Simulation summary

At the HSE06 on r²SCAN geometries level, Fe substituting for Ge at the Lomer dislocation in cubic germanium (Fd-3m) (Burgers vector 1/2⟨110⟩, line along ⟨110⟩, glide plane (001), core structure: 5/7 ring, one defect per 16.1 Å of line) (remark: the same calculation in r2SCAN missed its lab check in Si; may be much too strong, as the cell's other dislocations add to the shear; an electronic state is unsure; the crystal between the cell's cores is strongly sheared) shows a defect–dislocation interaction energy at defect charge q = 0, with attraction counted as positive of 0.79 eV.
At the HSE06 level, V_P close to the coherent In0.5Ga0.5P/GaAs(001) heterointerface, In0.5Ga0.5P strained to GaAs (3.5 Å into the In0.5Ga0.5P from interface 1, at a site bonded to 2 Ga + 2 In) (remark: one site in one model; this method missed its lab check) shows a Fermi contact coupling of 115In at the atom carrying the most spin, charge state -2 of 2481.0 MHz.